Calculated properties

| Crystal | Symmetry | Theory | Distance to the next valence band of its spin [eV] |
|---|---|---|---|
| RbBaNpS4 | I4mm, No. 107 | r2SCAN+rVV10 | 0.37 |